* m-hafnium(IV) oxide, carbon substituting for oxygen adjacent to titanium substituting for hafnium: HSE06 (remark: C_O–Ti_Hf(+6) may not be converged) metastable trap level Et − Ev (6+/5+) 2.51 eV, metastable trap depth Ec − Et (6+/5+) 3.18 eV